Calculated properties

According to r2SCAN+rVV10, barium thiosilicate (space group #40) has an electron DOS mass mde of 1.5 m_0, a Nc at 300 K of 4.6e+19 per cm³, an E_CB2 − E_CB1 of 0.00 eV, a hole effective mass mp* of 1.8 m_0, a mh* (DOS) of 2.5 m_0 and an effective density of states for holes at T = 300 K of 9.9e+19 per cm³.